Mg2AsP7 (P1), +2% biaxial strain in the (001) plane
functional: r2SCAN+D3(BJ)
theoretical smallest valence-to-conduction band gap at the same k-point: 0.807 eV